Within HSE06+D3, Ca2SBr2 [P-3m1] is found to have a total magnetic moment per atom of 0.00 Bohr magnetons per atom.

Within r2SCAN+rVV10, Sn5Te6 [C2/m] is found to have a bulk elastic modulus of 39 GPa.

IOF3 [P212121] was studied in HSE06+D3, where its absolute Raman efficiency of the dominant line above 50 cm⁻¹ at the HSE06 level equals 276.1 10⁻⁹ per cm and steradian, its total Raman scattering efficiency above 50 cm⁻¹ (HSE06, LO modes excluded) equals 1329.8 10⁻⁹ per cm and steradian, its strongest-peak-to-total Raman area ratio A_peak/A_total (HSE06) equals 21 % and its highest Γ-point phonon frequency without LO–TO splitting (HSE06) equals 880 cm-1.

K₂Ga₂Sb₂O₇ [P3̄m1] was studied in DD-r2SCANH with spin-orbit coupling, where its computed energy band gap equals 5.82 eV.

Within a thermal average over PBEsol's bands (fitted to HSE06's), O3-NaScO₂ is found to have an electron conductivity effective mass (HSE06) of 1.105 m₀.

Within r2SCAN, germanium ditelluride [P3̄m1] (wavelength: 633, thickness: 10) is found to have a smallest principal plasma frequency ħω_p of 7.70 eV, a second-highest principal plasma energy divided by the highest of 0.85, a power reflection coefficient at 633 nm of 89 %, a Q_LSP (−ε′/ε″) at 633 nm of 3.30, a CIELAB lightness of 90 and a colour coordinate a* of 6.

Within r2SCAN+rVV10, harmonic, P₂H [C2/m] is found to have a lowest optical phonon frequency ω_opt(Γ) in r2SCAN (< 0 if imaginary) of 84 cm-1, a highest optical phonon frequency at the Gamma point calculated with r2SCAN without LO/TO splitting of 2319 cm-1, a r2SCAN minimum phonon frequency ω_min over cell-doubling modes (< 0 if imaginary) of 42 cm-1, a max. imag. phonon freq. (r2SCAN, listed as negative, 0 if none) of 0 cm-1, a highest phonon frequency calculated with r2SCAN of 2321 cm-1 and an average phonon frequency ⟨ω⟩ calculated with r2SCAN of 592 cm-1.

ZnAl [R3̄m] was studied in r2SCAN+D4, where its ρ_calc equals 5.10 g/cm³, its E_hull (compound itself excluded from the hull) equals 24 meV per atom and its density of states at the Fermi level equals 0.28 per eV per atom.

Ca₂ScO₃ [Immm] was studied in anisotropic Eliashberg theory in r2SCAN, where its superconducting transition temperature from anisotropic Eliashberg theory in r2SCAN, including any correction for spin-orbit coupling equals 0.3 K.

Within r2SCAN, CaBr₄ [P1̄] is found to have a total magnetic moment per atom of 0.00 Bohr magnetons per atom.

Within r2SCAN, the (010) surface of Fe8Ga2Si [C2/m] is found to have a work function of 4.69 eV.

zinc blende beryllium telluride was studied in r2SCAN's bands and phonons, by Fröhlich's formula, where its Fröhlich parameter max(α_e, α_h) with r²SCAN phonons equals 0.2.